First-principles data

* reaction Ru(C2H5)Cp(CO)2* → Ru(C2H4)Cp(CO)2* + H* on Ru(10-11): r2SCAN+rVV10//rev-vdW-DF2 (remark: the same calculation in rev-vdW-DF2 missed its lab check) activation barrier relative to the adsorbed reactant 0.51 eV, transition-state energy referenced to the vapour-phase reactant -3.40 eV
* Cl⁻ attack on a Ti(OH)3-OTi(OH)3 cluster representing TiO2 with Ti–O bond rupture in aqueous medium, 3 extra explicit H2O, [etchant] = 1 M, incoming ligand coordinates to the metal first: r2SCAN-D4/SMD//B3LYP-D4 (remark: this method missed its lab check; the change with temperature is unreliable; the metal has fewer neighbors than in many solids, so may react far more easily than its film; the metal may hold too few waters; ωB97M-V's barriers on metals are below measured ones; forms with a further bridge, which can be much lower, were left out) common logarithm of the transition-state theory (TST) rate per bond per second in 1 molar etchant at 80 °C 3.5